Simulation summary

PBEsol run on rhombohedral InBNSb (R3m, #160) finished: DOS near EF (about ±0.2 eV) = 0.127 states/eV per atom, polycrystalline shear modulus in the Voigt-Reuss-Hill approximation = 46.81 GPa, Young's modulus (Voigt–Reuss–Hill average) = 120.8 GPa, elastic stiffness coefficient c11 = 176.6 GPa, elastic stiffness coefficient c12 = 65.75 GPa, elastic stiffness coefficient c13 = 41.17 GPa
PBE run on Sn3Bi2 (Pn-3m), on the lattice of Cd3Bi2 (remark: doubtful: the k-mesh, or the interpolation on it, may be too coarse) finished: DOS near EF (about ±0.2 eV) = 0.346 states/eV per atom
PBE run on rhombohedral Zn3Au (R-3m, #166) finished: DOS near EF (about ±0.2 eV) = 0.275 states/eV per atom
BLYP run on tetragonal Ni3PtCo3Fe (P4mm, #99), +2% uniaxial strain along [001] finished: DOS near EF (about ±0.2 eV) = 1.047 states/eV per atom, near-EF spin polarization = -66.11 %, highest spin magnetic moment among all atomic sites = 2.742 Bohr magnetons
LDA (VWN) run on cubic ReTiPb2O6 (Fm-3m, #225) (remark: doubtful) finished: DOS near EF (about ±0.2 eV) = 0.429 states/eV per atom
PBE run on L12 Ni3Fe, +1.5% uniaxial strain along [111], other dimensions held finished: DOS near EF (about ±0.2 eV) = 0.772 states/eV per atom, mean magnitude of the group velocity on the Fermi surface = 3.112 10⁵ m/s, near-EF spin polarization = -61.02 %, highest spin magnetic moment among all atomic sites = 2.916 Bohr magnetons, strain energy = 2.543 meV atom⁻¹, uniaxial stress σ (positive in tension) = 5.092 GPa [observed: unstrained Ni3Fe (Cu3Au type, Pm-3m): ordered moment 2.97 μB (for Fe, ordered, neutron diffraction)]
PBEsol run on TaNbCo6 (P-6m2) finished: DOS near EF (about ±0.2 eV) = 0.953 states/eV per atom
PBEsol run on TaNb3Si3Ge (Pm) (remark: doubtful: the cells may differ in a second way, such as a distortion that only some of them made, so their differences needn't come from the stated change) finished: DOS near EF (about ±0.2 eV) = 0.458 states/eV per atom
TPSS run on FeB-type titanium monosilicide (Pnma, #62), +2.4% biaxial strain in the (100) plane finished: DOS near EF (about ±0.2 eV) = 0.317 states/eV per atom
r2SCAN run on η2-CuAl (C2/m, #12), +2.4% biaxial strain in the (100) plane finished: DOS near EF (about ±0.2 eV) = 0.207 states/eV per atom
LDA run on MoReW2O8, free-standing 2D crystal, +1.5% biaxial strain in its plane finished: DOS near EF (about ±0.2 eV) = 0.253 states/eV per atom
AM05 run on monoclinic Mo2WZrN4 (P2/m, #10), at 1.5 GPa finished: DOS near EF (about ±0.2 eV) = 0.430 states/eV per atom
PBE run on monoclinic Sn2Ge3Si3 (Cm, #8), -0.5% uniaxial strain along [100] finished: DOS near EF (about ±0.2 eV) = 0.036 states/eV per atom, strain energy = 0.263 meV atom⁻¹, uniaxial stress σ (positive in tension) = -0.592 GPa
PBE run on cubic InHf3N4 (Pm-3m, #221) finished: DOS near EF (about ±0.2 eV) = 0.288 states/eV per atom
r2SCAN run on orthorhombic ZrTi2HfSi4 (Pmmm, #47) finished: DOS near EF (about ±0.2 eV) = 0.489 states/eV per atom
PBE run on tetragonal ZrHfN2 (P4/mmm, #123) finished: DOS near EF (about ±0.2 eV) = 0.311 states/eV per atom
revTPSS run on orthorhombic NiPtFe2 (Pmmm, #47) finished: DOS near EF (about ±0.2 eV) = 0.637 states/eV per atom, mean magnitude of the group velocity on the Fermi surface = 4.226 10⁵ m/s, near-EF spin polarization = -50.57 %, highest spin magnetic moment among all atomic sites = 2.831 Bohr magnetons
PBEsol run on orthorhombic Ni2PtRuZr2Si4 (C222, #21) finished: DOS near EF (about ±0.2 eV) = 0.498 states/eV per atom
r2SCAN run on fcc molybdenum finished: DOS near EF (about ±0.2 eV) = 1.107 states/eV per atom, mean magnitude of the group velocity on the Fermi surface = 5.923 10⁵ m/s
PBEsol run on tetragonal WCeSr2S6 (P4/mmm, #123), at 2 GPa (remark: doubtful) finished: DOS near EF (about ±0.2 eV) = 0.451 states/eV per atom, highest spin magnetic moment among all atomic sites = 0.073 Bohr magnetons
PBE run on monoclinic NbHf (Cm, #8) finished: DOS near EF (about ±0.2 eV) = 1.446 states/eV per atom
PBEsol run on rhombohedral Al2CuAg (R3m, #160) finished: DOS near EF (about ±0.2 eV) = 0.285 states/eV per atom, mean magnitude of the group velocity on the Fermi surface = 9.140 10⁵ m/s
r2SCAN run on hexagonal close-packed zinc metal finished: DOS near EF (about ±0.2 eV) = 0.179 states/eV per atom, mean magnitude of the group velocity on the Fermi surface = 15.42 10⁵ m/s
PBEsol run on FeCo2NiB4 (Amm2), +1.2% uniaxial strain along [001] finished: DOS near EF (about ±0.2 eV) = 0.384 states/eV per atom, near-EF spin polarization = 6.09 %, highest spin magnetic moment among all atomic sites = 0.462 Bohr magnetons, strain energy = 1.437 meV atom⁻¹, uniaxial stress σ (positive in tension) = 4.931 GPa
WC run on hexagonal MoVLa2N4 (P-6m2, #187) finished: DOS near EF (about ±0.2 eV) = 0.369 states/eV per atom
PBE run on RePtNiGa (F-43m) (remark: not the ground state) finished: DOS near EF (about ±0.2 eV) = 1.126 states/eV per atom, mean magnitude of the group velocity on the Fermi surface = 2.437 10⁵ m/s, near-EF spin polarization = 19.68 %, highest spin magnetic moment among all atomic sites = 0.761 Bohr magnetons
rev-vdW-DF2 run on monoclinic Nb2TiHfN4 (P2/m, #10), +1.5% biaxial strain in the (001) plane finished: DOS near EF (about ±0.2 eV) = 0.415 states/eV per atom
AM05 run on hexagonal ZrCu2MgO4 (P-6m2, #187) (remark: doubtful) finished: DOS near EF (about ±0.2 eV) = 0.465 states/eV per atom
LDA run on orthorhombic Sn2Ag5Zr (Pmm2, #25) finished: DOS near EF (about ±0.2 eV) = 0.423 states/eV per atom
r2SCAN run on B2 lithium auride finished: DOS near EF (about ±0.2 eV) = 0.226 states/eV per atom
r2SCAN run on orthorhombic Al4Cu2NiAg (Pmmm, #47) finished: DOS near EF (about ±0.2 eV) = 0.198 states/eV per atom
PBEsol run on monoclinic IrTi2HfSi4 (Pm, #6) finished: DOS near EF (about ±0.2 eV) = 0.495 states/eV per atom